Computed values

Q: What does DFT (PBEsol) give for Al3Cu2 (P-3m1) (-1% uniaxial strain along [11-20])?
A: The volume is 14.4 Å³/atom.

Q: What does DFT (PBEsol) give for TiSi3O8 (Pmmm)?
A: The shear modulus (Hill average) is 169.4 GPa, the Young's modulus (Hill average) is 419.7 GPa, the Poisson's ratio (Hill average) is 0.239, the longitudinal speed of sound in a polycrystal is 10.82 km/s and the transverse speed of sound in a polycrystal is 6.336 km/s.

Q: What does DFT (LDA) give for Cu2ZnGeSe4 (I-4)?
A: The lowest optical phonon at the zone centre (negative if imaginary) is 63.88 cm⁻¹.

Task: estimate the r²SCAN+rVV10 result for Ga4Te3Se (P3m1) (at 1.5 GPa).
Answer: calculated smallest direct gap 0.644 eV

Q: What does DFT (LDA) give for Fe2Co2Al (R-3m) (remark: doubtful: it includes the strain energy of another functional's geometry)?
A: The energy of formation is -0.19 eV/atom.

Task: estimate the GFN1-xTB (tight binding) result for SnGe12Si3 (P3m1).
Answer: volume 24.3 Å³/atom

Q: What does rev-vdW-DF2 give for CdMnIn2F6 (Fm-3m) (remark: not the ground state)?
A: The largest spin moment on one atom is 4.487 μB.

Task: estimate the hybrid DFT (HSE06) result for MAX-phase GaNb2C (+1.5% biaxial strain in the (0001) plane, other dimensions held).
Answer: lowest optical phonon at the zone centre (negative if imaginary) 80.62 cm⁻¹

Task: estimate the HISS result for Ga2AlAu3O6 (C2/m).
Answer: calculated smallest direct gap 2.471 eV

Q: What does rev-vdW-DF2 give for Ba4SeS2Te (Pmmm)?
A: The volume is 37.0 Å³/atom.

Task: estimate the hybrid DFT (HSE06) result for In3Hg3As2PSe3 (Cm).
Answer: calculated band gap 0.37 eV

Task: estimate the hybrid DFT (HSE06) result for Co2Ca2BSi (Immm).
Answer: density of states within about 0.2 eV of the Fermi level 0.346 states/eV per atom